Calculated properties

RhCl(CO) adsorbed on the Rh (100) facet by rev-vdW-DF2 => minimum Rh(ads)-Rh(surf) bond distance 2.63 Å, d(C_ads–Rh_surf), shortest 1.98 Å, d(Cl_ads–Rh_surf), shortest 2.40 Å, adsorbate Rh–C bond length 1.97 Å, adsorbate C–O bond length 1.18 Å, adsorbate Rh–Cl bond length 2.33 Å